Calculated properties

chalcopyrite copper aluminum telluride, uniaxial [001] strain of -1.5%
functional: GLLB-SC
directionally averaged hole effective mass (harmonic mean): 0.327 mₑ

tetragonal LaPdSb2 in P4/nmm
functional: HSE06 hybrid DFT
ΔEf: -1.07 eV/atom